With r2SCAN+rVV10, we obtain for the removal of one surface atom as AlF3(g) on F-modified AlN(0001) surface (3 F per 4 top Al) after exchanging 4.0 N per nm² for 3 F each (in-plane supercell area: 1.00 nm2) (remark: not checked against measurements; a rebuilt layer, which a real surface needn't reach; an upper bound; the polar slab has an unscreened field) a removal energy (at the easiest site found, with any ligands taken from the surface) of 3.40 eV.

Calculations on the band of the scissor of CH2 bonded to two C (mixed with the bend of CH bonded to two C and Ru; 2 modes per cell) at the reacting site after the step Ru(chd)(CO)3 → Ru(chd)(CO)2* + CO (chd = 1,3-cyclohexadiene) on hydroxylated (0001) surface of α-Al2O3 at a bridging OH coverage of 15.3 nm⁻² (slab model with a cell area of 1.4 nm²) with r2SCAN+rVV10 (remark: not checked against measurements; the product may have lower forms) yield an infrared intensity (per cell, field normal to the surface) of 2.5 km/mol.

With optB88-vdW on rev-vdW-DF2 geometries, we obtain for an ordered monolayer of the phosphonic acid C11H26NO3P (R-PO(OH)2 → RPO3H* + H*, R = 11-aminoundecyl, H* on a surface anion) on adsorbate-free anatase TiO2(101) (packing density 5.17 molecules/nm², 2 per supercell) (remark: this kind of calculation missed its lab check; such changes were mostly too negative; protons moved, so the layer isn't quite the equation's product) a change in work function on coating (the step in the vacuum level, with no band bending) of -1.82 eV.

Calculations on an O atom (bonded to 2 In and 1 Ga at 2.02 to 2.18 Å) in amorphous phase of In-Ga-Zn-O with 10:1:1 cation stoichiometry (non-defective cell, melt-quench realization 6) with HSE06 on r2SCAN geometries (remark: such values missed their lab check; a learned potential made the glass) yield a quadrupole coupling C_Q of ¹⁷O of 4.90 MHz.

Calculations on the band of the rock of SiH3 bonded to Ge (2 modes per cell) at the reacting site after the step SiH4(g) → SiH3* + H* (at the two atoms of one dimer (bare Ge and bare Ge)) on Ge(001)-(2×1):Cl surface (termination intact outside the sites involved) (slab model with a cell area of 2.6 nm²) with r2SCAN+rVV10 (remark: the product may have lower forms) yield a harmonic wavenumber of the band's lowest mode of 510 cm-1 and a harmonic wavenumber of the band's highest mode of 516 cm-1.

Calculations on amorphous HfO2 with 6.7 OH/nm² after adsorption of 1.7 HCl/nm² (in-plane supercell area: 1.20 nm2) with r2SCAN+rVV10 (remark: a rebuilt layer, which a real surface needn't reach; one patch of a glass that a learned potential made) yield a mean Bader charge (added H bonded to 1 O) of 0.61 e and a mean H-O bond length (added H bonded to 1 O) of 0.976 Å.

Calculations on the F⁻/NH4⁺ etching of the Ge-H bond of the GeH(SiH3)2-H cluster (model for SiGe) in water (1 M pre-complexed etchant, +3 explicit H2O, direct reaction, no adduct formed) with ωB97M-V/C-PCM//B3LYP-D4 (remark: this method missed its lab check; ωB97M-V's barriers for Ge and SiGe are far above those from measured etch rates) yield a Gibbs energy barrier at 25 °C (largest rise from the reactants or any minimum reached first) of 150.7 kJ/mol and a log10 of the Eyring rate per bond in s⁻¹ (25 °C, 1 mol/L of preassociated etchant) of -13.6.

With rev-vdW-DF2//r2SCAN+rVV10, we obtain for the reaction O-H* + Ta(NMe2)5 → O-Ta(NMe2)4* + HNMe2 (first ligand exchange) on wurtzite-phase ZnO(10-10) carrying 3.0 terminal OH/nm², 3.0 bridging OH/nm² and 3.0 H2O/nm² (1.34 nm² simulation cell) (remark: r2SCAN+rVV10 missed its lab check on barriers; a barrierless path may exist; crowded by its periodic images) an activation barrier (from the adsorbed state) of 0.05 eV, a transition-state energy (relative to the separated reactants) of -0.63 eV and a reverse barrier (from the adsorbed products) of 0.32 eV.

With r²SCAN, we obtain for W at the fcc Ir Σ9 (221)[1-10] symmetric tilt GB (solute coverage of one atom per 0.89 nm²) (remark: this method missed its lab check) a segregation energy from a substitutional site in bulk Ir (negative if bound) (most stable site) of -0.20 eV.

Calculations on the aqueous conversion of [Mg(C2H4NO2)(OH)(H2O)3] (octahedral, singlet, ligand bound by 1 amine N and 1 carboxyl O) to [Mg(C2H4NO2)(OH)(H2O)2] (trigonal bipyramidal, singlet, ligand bound by 1 amine N and 1 carboxyl O) (balanced by liquid water; ligand, in any protonation state: glycinate) with PBE0-D3(BJ)/SMD//B3LYP-D4 with no outer waters (remark: not checked against measurements) yield a standard Gibbs energy change at 25 °C of -3.2 kJ/mol.

Calculations on the point defect C_O in monoclinic gallia (charge -1, spin 1/2, on the O site with 3 Ga at a mean 1.87 Å, about Cs symmetry, nucleus: Ga with 4 O at 1.84 to 1.85 Å, 3.36 Å from the atom with the most spin, mean of 2 alike) with HSE (remark: the isotropic part lacks core polarization) yield a principal ⁶⁹Ga hyperfine value (smallest in size) of -6.12 MHz, a principal ⁶⁹Ga hyperfine value (middle in size) of -6.71 MHz and a principal ⁶⁹Ga hyperfine value (largest in size) of -6.96 MHz.

With HSE, we obtain for Cu_In-H complex near the a-HfO2/a-In2O3 interface (a-In2O3 side of interface 1, d = 3.2 Å) (remark: one site in one model; its depth differs with its charge; this method missed its lab check) an isotropic Cu-63 hyperfine coupling of the atom with the most spin (charge state +2) of -403.7 MHz.